Calculated properties

| crystal | symmetry | case | functional | remark | result |
|---|---|---|---|---|---|
| cubic elemental silicon | Fd-3m, no. 227 | gallium impurity on a silicon site at a pure-edge Lomer dislocation, Burgers vector 1/2⟨110⟩, line along ⟨110⟩, glide plane (001), core structure: 5/7 ring, one defect per 15.4 Å of line | r2SCAN | the crystal between the cell's cores is strongly sheared | d_min(Ga–X) in bulk, X = any neighboring atom, charge state -1 2.38 Å; net charge on the gallium atom from Löwdin population analysis, for the bulk defect with total charge -1 -0.26 e |
| SiCl2I2 adsorbed on Mo/Si-terminated tetragonal MoSi2(110) | - | - | rev-vdW-DF2 | - | minimum Si-Si bond length between adsorbate and surface 2.55 Å; nearest-neighbour Cl_ads–Mo_surf distance 2.56 Å; nearest-neighbour I_ads–Mo_surf distance 2.83 Å; maximum Cl-Si bond length within the adsorbate 2.31 Å; Si-I bond length of the adsorbed species 2.75 Å |
| amorphous indium gallium zinc oxide with an atomic ratio of In:Ga:Zn = 4:1:1 | - | O atom (of a hydroxyl; neighbours In at 2.11 Å (which has 5 O), In at 2.15 Å (5 O); H at 0.990 Å; 0.99 Å from the defect) at interstitial H (charge +1; as a hydroxyl; nearest metals In at 2.6 Å, In at 2.6 Å, In at 2.7 Å, In at 3.2 Å and In at 3.5 Å) | HSE06 ΔSCF on r²SCAN geometries | a learned potential made the glass; the structure isn't a minimum in HSE06; without the cell's charged background, about 0.2 eV higher per unit of positive charge | O 1s core-level shift (CLS) from the mean O binding energy in the pristine film 1.09 eV |
| substitutional N at the Al site 5.5 Å below the Al-terminated γ-TiAl(110) surface | - | hkl relative to the 4-atom cell axes, relaxed N position is off-site | BEEF-vdW on rescaled rev-vdW-DF2 geometries | the same calculation in rev-vdW-DF2 missed its lab check on pure metals | E_form(N_Al) with respect to NH3(g) − 3/2 H2(g) and solid Al 1.09 eV |